| compound | space group | case | theory | remark | result |
|---|---|---|---|---|---|
| H/Si(100)-(2×1) at 1 ML coverage (one H on each dimerized Si) | - | band of the bend of SiH bonded to three Si (4 modes per cell) at the reacting site before the step Si-H* + HfCp(NMe2)3 → Si-Hf(C5H5)(NMe2)2* + HNMe2, 1.2 nm² supercell | rev-vdW-DF2 | - | harmonic wavenumber (intensity-weighted mean) 592 cm-1 |
| P21/c Hf0.5Zr0.5O2 with 6.25% of the cations replaced by Er, charge-balanced by O vacancies at 1.56% site concentration | - | polar-phase (001) in-plane lattice, ε∥ = -2%, this phase in its lowest-energy epitaxial orientation, single quasirandom Hf15Zr15Er2O63 supercell | PBEsol | not checked against measurements | mean static permittivity (at fixed strain) 18.1; static permittivity normal to the film (at fixed strain, with its long axis along the film's normal and its twofold axis in the film's plane) 15.7; mean optical permittivity 5.08; lowest principal static permittivity (at fixed strain) 15.5; middle principal static permittivity (at fixed strain) 18.9; highest principal static permittivity (at fixed strain) 19.8 |
| InGaZnO4 | P2/m | vacancy of In next to a vacancy of O, with its cations ordered, on the In site with 6 O neighbours at a mean 2.19 Å and the O site with 3 In + 1 Zn neighbours at a mean 2.12 Å, net spin 2 μB at charge +1 and 1 μB at charge 0 | HSE06 | one charge is never the lowest (negative U); such values missed their lab check | effective phonon energy (charge +1, along the +1/0 configuration coordinate) 24 meV; relaxation energy (charge 0, from the geometry of charge +1) 1.26 eV; Huang Rhys factor (charge 0, from the geometry of charge +1) 38; effective phonon energy (charge 0, along the +1/0 configuration coordinate) 29 meV |
| Ru(0001)/amorphous Al2O3/Ru(0001) stack | - | model's only O atom bonded to three Al and one Ru in the amorphous Al2O3 in a stack | PBEsol on r2SCAN geometries | atoms' shifts narrowly missed their lab check; one small model of the interface; the stack has a lower, rebuilt form; the shift's zero is unsure by a few tenths of an eV | initial-state O 1s binding-energy shift (relative to the mean line 3 to 5.5 Å from the metal in the amorphous Al2O3) 0.70 eV |
| polar orthorhombic (Pca21) HfO2 with Al on 6.25% of the cation sites and compensating vacancies on 1.56% of the O sites | - | (001) film at +1% biaxial strain, one quasi-random Hf30Al2O63 cell | r2SCAN+rVV10 | - | mean Bader charge of Al 2.59 e; mean Bader charge of Hf 2.73 e; mean Bader charge of O -1.38 e |
| pseudomorphic Cu overlayer on V(100) | - | 3 atomic layers thick | r2SCAN+rVV10 | the slab's magnetism may be an artefact | work function 4.56 eV; shortest distance from the first layer to substrate V 2.57 Å; Bader charge per atom of the first layer -0.43 e; magnitude of the top layer's Hirshfeld spin moment per atom 0.00 μB; top layer's d-band centre relative to the Fermi level -2.21 eV |
| rutile TiO2 | - | (111) film strained 25% of the way to the lattice of RuO2, space group Imma, the ideal rutile cell's axes a ≤ b | PBEsol | the same calculation in r2SCAN+rVV10 missed its lab check; r2SCAN+rVV10 missed a lab check of how strain shifts anatase's soft mode; undoped rutile TiO2 comes out much too soft | soft-mode frequency along a 86 cm-1; soft-mode frequency along b 86 cm-1; soft-mode frequency along c 68 cm-1; soft-mode share of the ionic permittivity along a 0.18; soft-mode share of the ionic permittivity along b 0.18; soft-mode share of the ionic permittivity along c 0.51 |
| M-phase (P21/c) ZrO2 (110) film with 8 layers of metal ions and vacuum on both sides | - | pristine surfaces, ε_biaxial = +1.5% | r2SCAN+rVV10 | not checked against measurements | mean cation Bader charge in cation layer 1 (counted from the surface, mean of both faces) 2.60 e; mean cation Bader charge in cation layer 2 (counted from the surface, mean of both faces) 2.65 e; mean cation Bader charge in cation layer 3 (counted from the surface, mean of both faces) 2.67 e; mean cation Bader charge in cation layer 4 (counted from the surface, mean of both faces) 2.67 e |
| decomposition of adsorbed Al(CH2CHCH2)(C2H5) to adsorbed Al(CH2CHCH2) and adsorbed C2H5 on Al/Ni-terminated NiAl(110) | - | - | optB88-vdW//rev-vdW-DF2 | the same calculation in rev-vdW-DF2 missed its lab check | activation barrier from the adsorbed reactant 0.81 eV |
| amorphous indium zinc oxide with an atomic In:Zn ratio of 1:1 | - | O atom (bonded to 2 In and 2 Zn; 3.40 Å from the defect) at interstitial H (charge -1; as a hydroxyl; nearest metals Zn at 2.4 Å, Zn at 2.6 Å, Zn at 2.7 Å, Zn at 2.7 Å and Zn at 2.9 Å) | r2SCAN | such values missed their lab check; a learned potential made the glass; it may ionize in a larger cell; metals trap two of the electrons, and in HSE06 such forms are almost never as stable as charge +1; includes a lasting rearrangement of the glass; the sign means little, as η is near 1 | quadrupole coupling C_Q of ¹⁷O 2.55 MHz; field-gradient asymmetry η 0.93 |
| V + Y system (two neutral atoms in free space) | - | spin treatment: unrestricted, state: lowest found | scalar-relativistic r2SCAN | - | net number of unpaired spins (0.25 Å apart) 0.00; net number of unpaired spins (0.3 Å apart) 0.00; net number of unpaired spins (0.35 Å apart) 4; net number of unpaired spins (0.4 Å apart) 4; net number of unpaired spins (0.45 Å apart) 4; net number of unpaired spins (0.5 Å apart) 0.00 |
| Langmuir–Hinshelwood step MoO2Br2* + Si* → MoO2Br* + SiBr* on the (110) surface of Mo precovered with 10.7 Si per nm² | - | 1.12 nm² surface supercell | harmonic transition-state theory on optB88-vdW//rev-vdW-DF2 | the same calculation in rev-vdW-DF2 missed its lab check on clean surfaces' barriers; an adsorbed state may be short-lived; the surface itself rearranges; only an estimate, as no saddle converged; may be too fast, as any rise to the separated fragments isn't counted | log10 of the forward rate constant in s⁻¹ (200 °C, per site at unit coverages) 7.8; log10 of the forward rate constant in s⁻¹ (300 °C, per site at unit coverages) 8.5; log10 of the forward rate constant in s⁻¹ (400 °C, per site at unit coverages) 8.9 |
| WC-type WC (32-52) twin boundary | - | - | r2SCAN | - | radius of the largest interstitial hole, to the nearest nucleus 2.04 Å |
| amorphous Ta2O5 surface with an OH density of 4.7 nm⁻² | - | reaction O-H* + MoO2Cl2 → O-MoO2Cl* + HCl at a full inhibitor layer of aniline (bound by aniline + OH* → C6H6N* + H2O; 3.9 per nm²), less one molecule per cell,, 10 Pa gas pressure, 1.27 nm² cell | transition-state theory on optB88-vdW//r2SCAN+rVV10 | not checked against measurements; one patch of a glass that a learned potential made; the slab has a lower form; with estimated vibrations | Arrhenius activation energy of the reaction from the adsorbed state (400 °C) 0.65 eV; log10 of the rate constant of the reaction from the adsorbed state in s⁻¹ (400 °C) 8.3; log10 of the reverse rate constant in s⁻¹ (400 °C) 9.9; log10 of the reaction probability per collision (400 °C) -4.3 |
| O + Cs system (two neutral atoms in free space) | - | spin treatment: unrestricted, state: lowest found | scalar-relativistic r2SCAN | - | net number of unpaired spins (1.8 Å apart) 1; net number of unpaired spins (2 Å apart) 1 |
| third transition state in the aqueous oxidation of the Ge-Si bond of Ge(OSiH3)3-SiH3 (a cluster model of SiGe under its native oxide) by HO2⁻ | - | 3 further explicit waters, etchant at 1 mol/L, multistep oxidation; at this point: Ge-Si breaks | ωB97M-V/SMD//B3LYP-D4 | - | Ge-Si Wiberg bond order (bond to the leaving group) 0.64; intrinsic atomic orbital charge on the central Ge 1.12 e; intrinsic atomic orbital charge on the leaving Si 0.69 e |
| amorphous TiO2 with 4.1 OH per nm² | - | H2O adsorbed on a full inhibitor layer of ethanol (bound by EtOH + OH* → C2H5O* + H2O; 4.1 per nm²), 1.46 nm² cell | transition-state theory on rev-vdW-DF2//r2SCAN+rVV10 | r2SCAN+rVV10 missed its lab check on layers' densities and losses; one patch of a glass that a learned potential made | Arrhenius activation energy of molecular desorption (250 °C) 0.61 eV; log10 of the rate constant of molecular desorption in s⁻¹ (150 °C) 9.4; log10 of the rate constant of molecular desorption in s⁻¹ (250 °C) 10.8; log10 of the rate constant of molecular desorption in s⁻¹ (350 °C) 11.7; log10 of the rate constant of molecular desorption in s⁻¹ (450 °C) 12.4 |
| amorphous oxide with a metal composition of In:Ga:Zn = 10:1:1 | - | O atom (bonded to 2 In and 1 Ga at 1.79 to 2.17 Å), quenched sample no. 2, free of defects | r2SCAN | such values missed their lab check; a learned potential made the glass | quadrupole coupling C_Q of ¹⁷O 5.47 MHz; field-gradient asymmetry η 0.28 |
| polar tetragonal (P4mm) PbTiO3(001) slab between the (001) faces of two short-circuited vanadium electrodes | - | 16 cation planes thick, ending in TiO2 below and PbO above, bcc V strained to fit the film, abrupt single-domain model | PBEsol with a finer k-mesh on r2SCAN+rVV10 geometries | not checked against measurements; the electrode is strained by up to 7.9% | energy difference between the polarities (polarized up minus down) 0.05 J/m² |
| gas-phase dissociative ionization e⁻ + Ag(PMe3) → Ag + PMe3⁺ + 2 e⁻ | - | - | PBE0-D3(BJ)//ωB97X-D3(BJ) | not checked against measurements | thermochemical threshold energy at 0 K 8.11 eV |
| H at the Σ7 (321)[-111] symmetric tilt grain boundary in fcc Ir | - | one solute atom per 0.83 nm² | r2SCAN | only its sign was checked against measurements | Rice-Wang change in the work of separation per solute atom (negative if embrittling) (solute at its most stable site on either fracture surface) -1.16 eV; change in the work of separation per area (solute at its most stable site on either fracture surface) -0.22 J/m² |
| gaseous CoHF2 | - | name: difluorohydridocobalt | ωB97M-V//ωB97X-D3(BJ) | not checked against measurements; not a one-electron transition, so may not be a spectrum's first strong band | anion vertical detachment energy 3.90 eV |
| dissociative ionization of gas-phase Co(O)H by electron impact to give CoH⁺ + O + 2e⁻ | - | - | PBE0-D3(BJ)//ωB97X-D3(BJ) | not checked against measurements | thermochemical threshold energy at 0 K 11.82 eV |
| the gas-phase reaction MoOF4 + B(OH)(OSiH3)2 → MoO(OB(OSiH3)2)F3 + HF | - | second reactant: a molecular model of boron's hydroxyl; surface modeled: silica | transition-state theory with Eckart tunneling on PW6B95-D3(BJ)//ωB97X-D3(BJ) | not checked against measurements | log10 of the rate constant in cm³ molecule⁻¹ s⁻¹ (100 °C, high-pressure limit) -19.2; log10 of the rate constant in cm³ molecule⁻¹ s⁻¹ (200 °C, high-pressure limit) -18.3; log10 of the rate constant in cm³ molecule⁻¹ s⁻¹ (300 °C, high-pressure limit) -17.7; log10 of the rate constant in cm³ molecule⁻¹ s⁻¹ (400 °C, high-pressure limit) -17.3 |
| 4H-SiC(0001), with one H on each top Si atom | - | band of the rock of CH3 bonded to Si (the 2nd highest in wavenumber of 3 such; 2 modes per cell) at the reacting site after the step Si-H* + SiMe3(NMe2) → Si-SiMe3* + HNMe2, 1.0 nm² cell | PBEsol | not checked against measurements; the product may have lower forms | infrared intensity (per cell, field normal to the surface) 0.0 km/mol |
| HCOOH adsorbed on low-cristobalite SiO2(101) with a surface Si–CH3 density of 4.9 nm⁻² | - | molecularly adsorbed at 0.61 per nm² | HSE06-D3//r2SCAN+rVV10 | not checked against measurements | adsorption energy (negative if bound) -0.47 eV |
| adsorbate-free Cu(111) | - | C atom (bonded to 2 H and 2 C; one of 2 alike) of intact adsorbed BuNH2, θ = 1.14 nm⁻² | r2SCAN+rVV10 | - | bond length C-H 1.10 Å; bond length C-C 1.52 Å; height above the adsorbate-free surface's top heavy atom 3.6 Å |
| electron-impact dissociative attachment of WOCl2 gas forming WOCl and Cl⁻ | - | - | r2SCAN-D4//ωB97X-D3(BJ) | not checked against measurements; a ground state's spin is unsure | thermochemical threshold energy at 0 K 1.16 eV |
| La3 Pt2 | R-3 | geometry optimized at the r²SCAN level | PBEsol | - | ballistic conductance per area (across the (0001) plane) 0.285 ×10¹⁵ S/m²; ballistic conductance per area (across the (10-10) plane) 0.278 ×10¹⁵ S/m²; ballistic conductance per area (across the (11-20) plane) 0.279 ×10¹⁵ S/m²; ballistic conductance per area (across the (10-11) plane) 0.277 ×10¹⁵ S/m² |
| single Ru adatom on the Ta(110) surface alloy with 25 at.% Cu in the outermost layer | - | - | RPBE | not checked against measurements; the added element's arrangement is assumed | hopping diffusion barrier in the easiest direction 0.939 eV; barrier for exchange with a surface atom 0.741 eV |
| elementary step CHOH* + * → HCO* + H* on CoSi2(111) with Si termination | - | - | RPBE//rev-vdW-DF2 | - | activation barrier from the adsorbed reactant 0.63 eV |
| the aqueous cleavage of the Ge-Ge bond of Ge(OH)3-GeH3 (a cluster model of germanium) by HF2⁻ | - | 3 further explicit waters, etchant at 1 mol/L, associative path | ωB97M-V/SMD//B3LYP-D4 | this method missed its lab check | Gibbs energy of the reactant complex relative to the separated reactants (25 °C) 16.5 kJ/mol; Gibbs energy of the first transition state relative to the separated reactants (Ge-F forms, 25 °C) 42.7 kJ/mol; Gibbs energy of the first intermediate relative to the separated reactants (adduct, 25 °C) 34.0 kJ/mol; Gibbs energy of the second transition state relative to the separated reactants (Ge-Ge breaks, 25 °C) 135.5 kJ/mol; Gibbs energy of the second intermediate relative to the separated reactants (with the bond broken and a new group on the center, 25 °C) 132.5 kJ/mol; Gibbs energy of the third transition state relative to the separated reactants (H transfer, 25 °C) 133.5 kJ/mol |